Calculated properties

SiH$_3$SiH$_2$* on F-precovered Ru(0001), 11.8 F nm⁻², supercell area of 1.02 nm² by RPBE//rev-vdW-DF2 (remark: the same calculation in rev-vdW-DF2 missed its lab check on clean surfaces; an adsorbed state may be short-lived; an adsorbate has partly split) => change in adsorption energy from the clean surface (positive if weaker) 3.16 eV
MoOCl3 adsorbed on Mo(110) precovered with 8.0 Cl per nm², 1.12 nm² cell by optB88-vdW//rev-vdW-DF2 (remark: the same calculation in rev-vdW-DF2 missed its lab check on clean surfaces; the layer rearranges into a higher form than its reference, and a lower one may exist; an adsorbed state may be short-lived; it may split as it lands) => change in adsorption energy from the clean surface (positive if weaker) 4.34 eV
Ni(CO)$_4$ on the Ni-terminated (100) surface of δ-Ni$_2$Si (axes b < a < c) bearing 13.4 Si atoms per nm², supercell area of 1.05 nm² by r2SCAN+rVV10//rev-vdW-DF2 (remark: the same calculation in rev-vdW-DF2 missed its lab check on clean surfaces; the surface itself rearranges; an adsorbed state may be short-lived; it may split as it lands) => change in adsorption energy from the clean surface (positive if weaker) 0.77 eV
CH3OH adsorbed on Rh(211) precovered with 1.7 acac per nm², 1.78 nm² cell, acac: acetylacetonate by RPBE//rev-vdW-DF2 (remark: the same calculation in rev-vdW-DF2 missed its lab check on clean surfaces; the clean surface's cell may differ in width) => change in adsorption energy from the clean surface (positive if weaker) -0.16 eV
Ru(acac)2(CO)2 adsorbed on Al-terminated RuAl(100) precovered with 22.3 Ru per nm², 1.61 nm² cell, acac: acetylacetonate by rev-vdW-DF2 (remark: this method missed its lab check on clean surfaces; the program warned about an electronic state; the search may have missed a lower arrangement of the layer; it binds differently on the clean surface) => change in adsorption energy from the clean surface (positive if weaker) -0.67 eV
NbF$_5$ adsorbed on the Si-terminated NbSi$_2$(10$\bar{1}$2) surface pre-covered by 9.8 H nm⁻², supercell area of 1.53 nm² by r2SCAN+rVV10//rev-vdW-DF2 (remark: the same calculation in rev-vdW-DF2 missed its lab check on clean surfaces; it may split as it lands; a ligand has nearly left the adsorbed molecule; it binds differently on the clean surface) => change in adsorption energy from the clean surface (positive if weaker) 0.38 eV
MoH2Cp2 adsorbed on Si-terminated tetragonal MoSi2(112) precovered with 6.1 Cl per nm², 1.65 nm² cell by r2SCAN+rVV10//rev-vdW-DF2 (remark: the same calculation in rev-vdW-DF2 missed its lab check on clean surfaces; the surface itself rearranges; includes a transfer of charge that depends on the cell, and is probably overstated; an adsorbed state may be short-lived; the search may have missed a lower arrangement of the layer; may include a further rebuilding of the surface; it binds differently on the clean surface) => change in adsorption energy from the clean surface (positive if weaker) 0.43 eV
atomic I adsorbed on Co/Si-terminated CoSi(100) precovered with 2.6 acac per nm², 1.56 nm² cell, acac: acetylacetonate by RPBE//rev-vdW-DF2 (remark: the same calculation in rev-vdW-DF2 missed its lab check on clean surfaces; the layer rearranges into a higher form than its reference, and a lower one may exist; the clean surface's cell may differ in width) => change in adsorption energy from the clean surface (positive if weaker) 0.48 eV
SiH$_3$CH$_3$ adsorbate on the Ni/Si-terminated NiSi(111) surface carrying 1.9 C2H5C5H4 per nm², supercell area of 1.54 nm² by r2SCAN+rVV10//rev-vdW-DF2 (remark: the same calculation in rev-vdW-DF2 missed its lab check on clean surfaces; the clean surface's cell may differ in width; it binds differently on the clean surface) => change in adsorption energy from the clean surface (positive if weaker) 0.00 eV
NH2NH adsorbed on Ir(211) precovered with 1.6 (EtCp) per nm², 1.82 nm² cell by optB88-vdW//rev-vdW-DF2 (remark: the same calculation in rev-vdW-DF2 missed its lab check on clean surfaces; the clean surface's cell may differ in width) => change in adsorption energy from the clean surface (positive if weaker) 0.22 eV